Computed values

Q: What does rVV10 give for 1T-VS$_{2}$ in P-3m1, No. 164 ([11-20] axis strained uniaxially by -1.2%)?
A: The lowest optical phonon frequency at Γ (imaginary shown as negative) is 185.6 cm^-1.